DFT results

Q: What does LDA on r²SCAN+rVV10 geometries give for a freestanding HfO2 membrane with (111) faces and 5 cation layers, derived from the centrosymmetric Pbcn polymorph (+1.5% biaxially strained bare slab, indexed to a 4.9 × 5.7 × 5.2 Å cell) (remark: not checked against measurements)?
A: The surface energy σ (mean of both faces, relative to the equally strained crystal) is 1.6 J/m^2, the energy difference ΔE relative to the undeformed monoclinic (P21/c) bulk crystal is 699.6 meV per cation, the E_bulk(parent crystal, same strain) − E_bulk(monoclinic P21/c, unstrained) is 217.5 meV per cation and the abs(E_vac(top face) − E_vac(bottom face)) is 0.00 eV.

Q: What does r²SCAN on r²SCAN+rVV10 geometries give for a slab model of the orthorhombic Pca21 Hf0.5Zr0.5O2 (010) surface (free-standing, 6 cation layers) (polar axis: c, ordering: alternate Hf/Zr planes, surface substitution: O → 2 F, count on each face: 2 per 27 Å² cell) (remark: not checked against measurements; it may have no barrier to the lower form; only metastable)?
A: The surface energy σ (mean of both faces, relative to the crystal and free HF and H2O at 0 K) is -1.2 J/m^2, the formation energy relative to bulk monoclinic P21/c and gas-phase HF and H2O at 0 K is -284.7 meV per cation, the E(products) − E(reactants) per O replaced by 2 F when the clean slab reacts with HF and liberates H2O is -2.644 eV and the abs(E_vac(top face) − E_vac(bottom face)) is 0.01 eV.